Simulation summary

Task: estimate the ωB97X-D3(BJ) result for gaseous RhOI⁺ (quartet, cation of: iodooxorhodium) (remark: a ground state's spin is unsure).
Answer: Hirshfeld atomic charge of Rh 0.71 e, Hirshfeld atomic charge of O -0.10 e, Hirshfeld atomic charge of I 0.40 e, unpaired spin population on rhodium from Hirshfeld analysis 1.30, unpaired spin population on oxygen from Hirshfeld analysis 0.90 and unpaired spin population on iodine from Hirshfeld analysis 0.80

Q: What does ωB97X-D3(BJ) give for gaseous RhFCl⁻ (triplet, anion of: chlorofluororhodium)?
A: The Hirshfeld atomic charge of Rh is -0.04 e, the Hirshfeld atomic charge of F is -0.47 e, the Hirshfeld atomic charge of Cl is -0.49 e, the unpaired spin population on rhodium from Hirshfeld analysis is 1.80, the unpaired spin population on fluorine from Hirshfeld analysis is 0.10 and the unpaired spin population on chlorine from Hirshfeld analysis is 0.11.

Task: estimate the ωB97X-D3(BJ) result for gaseous RhMeF2 (name: difluoro(methyl)rhodium).
Answer: Hirshfeld atomic charge of Rh 0.61 e, total Hirshfeld charge of the methyl group 0.00 e, Hirshfeld charge on each F atom -0.30 e, unpaired spin population on rhodium from Hirshfeld analysis 1.67, spin population on the CH₃ ligand from Hirshfeld analysis -0.02 and Hirshfeld ρs per F atom 0.18

Task: estimate the ωB97X-D3(BJ) result for gaseous Rh(acac)⁺ (doublet, cation of: (acetylacetonato)rhodium).
Answer: Hirshfeld atomic charge of Rh 0.79 e, q_Hirshfeld(acac) 0.21 e, unpaired spin population on rhodium from Hirshfeld analysis 0.98 and Hirshfeld spin population on the acetylacetonato ligand 0.02

Q: What does ωB97X-D3(BJ) give for gaseous RhClBr⁺ (triplet, cation of: bromochlororhodium) (remark: a ground state's spin is unsure)?
A: The Hirshfeld atomic charge of Rh is 0.72 e, the Hirshfeld atomic charge of Cl is 0.07 e, the Hirshfeld atomic charge of Br is 0.21 e, the unpaired spin population on rhodium from Hirshfeld analysis is 1.38, the unpaired spin population on chlorine from Hirshfeld analysis is 0.25 and the unpaired spin population on bromine from Hirshfeld analysis is 0.37.

Q: What does ωB97X-D3(BJ) give for gaseous Rh(MeCp)(C4H6)⁻ (doublet, rearranged, anion of: (butadiene)(methylcyclopentadienyl)rhodium) (remark: the ion is at best metastable)?
A: The Hirshfeld atomic charge of Rh is 0.19 e and the unpaired spin population on rhodium from Hirshfeld analysis is 0.81.

Q: What does ωB97X-D3(BJ) give for gaseous Rh(hfac) (name: (hexafluoroacetylacetonato)rhodium) (remark: a ground state's spin is unsure)?
A: The Hirshfeld atomic charge of Rh is 0.43 e, the Hirshfeld charge on the hexafluoroacetylacetonato ligand is -0.43 e, the unpaired spin population on rhodium from Hirshfeld analysis is 1.87 and the Hirshfeld spin population on the hexafluoroacetylacetonato ligand is 0.13.

Task: estimate the ωB97X-D3(BJ) result for gaseous Rh(SiH3)(CO) (name: carbonyl(silyl)rhodium).
Answer: Hirshfeld atomic charge of Rh 0.17 e, net Hirshfeld charge of the SiH3 fragment -0.07 e and charge on the carbonyl ligand from Hirshfeld population analysis -0.10 e